Calculated properties

compound  space group  theory  result
Zr2NbGe2  P4/mbm  SevenNet-l3i5 (machine-learned potential)  C44 55.82 GPa; polycrystalline Poisson's ratio ν (Hill average) 0.337; polycrystalline P-wave velocity 5.357 km s⁻¹; transverse elastic wave velocity in the polycrystal 2.657 km s⁻¹; θD from elastic constants 333.3 K
Ti2Fe2Rh2GaAl  P-4m2  PET-OMat-S+D3(BJ) (machine-learned potential)  C44 118.1 GPa; polycrystalline Poisson's ratio ν (Hill average) 0.261; polycrystalline P-wave velocity 6.634 km s⁻¹; transverse elastic wave velocity in the polycrystal 3.773 km s⁻¹; θD from elastic constants 533.3 K
Cu2AuAl  P4/mmm  PBEsol  C44 84.51 GPa
Sc3Ti5P8  R-3m  PET-OMat-S (machine-learned potential)  C44 90.71 GPa; polycrystalline Poisson's ratio ν (Hill average) 0.266; polycrystalline P-wave velocity 7.234 km s⁻¹; transverse elastic wave velocity in the polycrystal 4.088 km s⁻¹; θD from elastic constants 530.6 K